First-principles data

Q: What does r2SCAN+rVV10 give for hexagonal scandium bismuth selenide (Sc2BiSe) (space group P-6m2)?
A: The rigidity modulus is 45 GPa and the elastic modulus is 111 GPa.

Q: What does r2SCAN+U give for NaFeO2 (space group P41212)?
A: The mean free path at which the normalized cumulative κ_ph reaches 0.5 at 300 K in r²SCAN+U BTE calculations is 28.7 nm and the four-phonon scattering fraction for heat-carrying modes at 300 K from the Boltzmann transport equation with r2SCAN+U is 12.9 %.

Task: estimate the r2SCAN result for monoclinic intermetallic GdZnIn2 (space group C2/m).
Answer: crystal density 8.11 g/cm³, formation energy with respect to competing phases 92 meV per atom, atomisation energy per atom 2.97 eV/atom and density of states at the Fermi level 0.38 per eV per atom

Q: What does r2SCAN+rVV10 give for orthorhombic radium manganese sulfide (Ra2MnS3) (space group Pnma)?
A: The rigidity modulus is 25 GPa and the elastic modulus is 64 GPa.